Computed values

| Compound | Space group | System | Method | Remark | Result |
|---|---|---|---|---|---|
| B2Al2PSb2As | C2 | - | SCAN | doubtful: it includes the strain energy of another functional's geometry | enthalpy of formation 0.04 eV atom⁻¹ |
| V3AgCu | I4mm | - | DFT (PBEsol) | - | enthalpy of formation 0.09 eV atom⁻¹ |
| MgLa2SiO6 | R-3 | - | LDA+U | without LO-TO splitting | ω_max(Γ) 781 cm⁻¹ |
| Al2SeS | Pmn21 | - | HSE06 hybrid DFT | - | calculated minimum vertical band gap 2.503 eV |
| CdSnGePAs | P1 | - | r2SCAN+SOC | - | density of states within about 0.4 eV of the Fermi energy 0.080 states/eV per atom |
| MgCd3SeS3 | R3m | - | MACE-MPA-0 (machine-learned potential) | - | arithmetic mean of the Voigt and Reuss shear moduli 14.68 GPa; isotropic Young's modulus in the Voigt–Reuss–Hill (VRH) scheme 40.00 GPa; highest zone-center phonon frequency of the computed cell 295.2 cm⁻¹; excess enthalpy over a mechanical mixture of P-43m MgCd3S4 and P-43m MgCd3Se4 4.564 meV atom⁻¹; VRH Poisson's ratio 0.363; polycrystalline longitudinal elastic wave velocity vl 4.021 km s⁻¹ |
| Nb4Cr | R-3m | - | r2SCAN meta-GGA | - | density ρ 8.430 g cm⁻³; average distance from each atom to its closest neighbor 2.727 Å; unit cell dimension a 4.487 Å; unit-cell edge length c 14.36 Å; mean first-shell distance at the Nb site 2.904 Å |
| CaRh3SiGe | P-6m2 | - | DFT (PBEsol) | - | (ρλ)_ab 32.09 10⁻¹⁶ Ω m²; (ρλ)_c 6.463 10⁻¹⁶ Ω m²; VRH Poisson's ratio 0.271; polycrystalline longitudinal elastic wave velocity vl 6.028 km s⁻¹; aggregate shear-wave velocity VS 3.379 km s⁻¹; Debye temperature from elastic constants 441.2 K |
| Zr2SnSSe5 | P3m1 | - | r2SCAN+D3(BJ) | - | density ρ 5.305 g cm⁻³; average distance from each atom to its closest neighbor 2.667 Å; unit cell dimension a 3.778 Å; unit-cell edge length c 18.43 Å; mean distance d_avg of the 6 nearest atoms from the Zr site 2.663 Å |
| Rb2NaP | P63/mmc | under biaxial strain of -0.75% in the (0001) plane | HSE06 hybrid DFT | - | lowest Γ-point phonon frequency excluding acoustic modes (imaginary reported as negative) 47.59 cm⁻¹ |
| WTaAl2 | Cmmm | - | DFT (PBEsol) | without LO-TO splitting | ω_max(Γ) 359 cm⁻¹ |
| Cs3RbS2 | P-4m2 | - | r2SCAN meta-GGA | - | me* 0.36 m_e |